{"compound": "Zr5Zn", "space_group": "P-62m", "method": "GGA-PBEsol", "ρ_0λ within the basal plane [10⁻¹⁶ Ω m²]": 41.51, "c-axis resistivity scaling figure of merit (ρ_0λ) [10⁻¹⁶ Ω m²]": 37.73, "Poisson's ratio (Voigt–Reuss–Hill average)": 0.311, "polycrystalline P-wave velocity [km s⁻¹]": 4.722, "shear sound speed (polycrystalline) [km s⁻¹]": 2.472, "Debye characteristic temperature from elastic data [K]": 298.7}
{"compound": "HfIrRhIn", "space_group": "I-4m2", "method": "GGA-PBEsol", "ρ_0λ within the basal plane [10⁻¹⁶ Ω m²]": 100.8, "c-axis resistivity scaling figure of merit (ρ_0λ) [10⁻¹⁶ Ω m²]": 6.223, "Poisson's ratio (Voigt–Reuss–Hill average)": 0.303, "polycrystalline P-wave velocity [km s⁻¹]": 4.751, "shear sound speed (polycrystalline) [km s⁻¹]": 2.524, "Debye characteristic temperature from elastic data [K]": 329.9}